DFT results

rev-vdW-DF2 run on unmodified copper (111), ordered monolayer of the phosphonic acid C11H26NO3P (R-PO(OH)2 → RPO3H* + ½ H2, R = 11-aminoundecyl), coverage 5.21 molecules nm⁻², 2 per surface cell (remark: this kind of calculation missed its lab check; such changes were mostly too negative) finished: change in work function on coating = -0.94 eV
BEEF-vdW on rev-vdW-DF2 geometries run on unmodified molybdenum (110), ordered monolayer of the phosphonic acid C12H24F3O3P (R-PO(OH)2 → RPO3H* + ½ H2, R = 12,12,12-trifluorododecyl), coverage 3.58 molecules nm⁻², 1 per surface cell (remark: this kind of calculation missed its lab check; such changes were mostly too negative) finished: change in work function on coating = -0.75 eV
optB88-vdW on rev-vdW-DF2 geometries run on bare monoclinic HfO2(-111), ordered monolayer of the thiol C10H5F17S (R-SH → RS* + H*, R = 1H,1H,2H,2H-perfluorodecyl, H* on a surface anion), 2.29 molecules per nm², 1 per cell (remark: this kind of calculation missed its lab check; such changes were mostly too negative) finished: change in work function on coating (the step in the vacuum level, with no band bending) = -0.39 eV
rev-vdW-DF2 run on bare α-Al2O3(0001), ordered monolayer of the phosphonic acid C6H7O3P (R-PO(OH)2 → RPO3H* + H*, R = phenyl, H* on a surface anion), 2.56 molecules per nm², 1 per cell (remark: this kind of calculation missed its lab check; such changes were mostly too negative; protons moved, so the layer isn't quite the equation's product; includes a rearrangement of the surface) finished: change in work function on coating (the step in the vacuum level, with no band bending) = -0.55 eV
BEEF-vdW on rev-vdW-DF2 geometries run on bare anatase TiO2(101), ordered monolayer of the carboxylic acid C9H18O2 (R-COOH → RCOO* + H*, R = octyl, H* on a surface anion), 3.45 molecules per nm², 2 per cell (remark: this kind of calculation missed its lab check; such changes were mostly too negative; protons moved, so the layer isn't quite the equation's product) finished: change in work function on coating (the step in the vacuum level, with no band bending) = -1.44 eV
r2SCAN+rVV10 on rev-vdW-DF2 geometries run on unmodified cobalt (0001), ordered monolayer of the carboxylic acid C13H26O2 (R-COOH → RCOO* + ½ H2, R = dodecyl), coverage 5.44 molecules nm⁻², 2 per surface cell (remark: this kind of calculation missed its lab check; such changes were mostly too negative) finished: change in work function on coating = -1.63 eV
optB88-vdW on rev-vdW-DF2 geometries run on unmodified tungsten (110), ordered monolayer of the sulfonic acid C6H6O3S (R-SO3H → RSO3* + ½ H2, R = phenyl), coverage 4.04 molecules nm⁻², 2 per surface cell (remark: this kind of calculation missed its lab check; such changes were mostly too negative; noisy by about 0.05 eV) finished: change in work function on coating = -3.09 eV